DFT results

We ran MACE-MPA-0 (machine-learned potential) on Sc substituting for Zr (site 2 of 2) in Sr2Zr3O8 (C2/m) (1 in 6) and found that its substitution energy is 1.17 eV.

We ran DFT (r2SCAN) on Te substituting for Se (site 1 of 2) in a sheet of Sb2Se3 (1 in 18) (remark: doubtful: the result may have an error that comes from the set-up or the analysis) and found that its ionization potential is 5.11 eV.

We ran DFT (LDA) on a Sr₅N₂S₂(110) slab (C2/m) (13.4 Å thick film) and found that its ionization potential is 3.45 eV.

We ran DFT (r2SCAN) on W2SiN (P2) and found that its elastic Debye temperature is 379.7 K.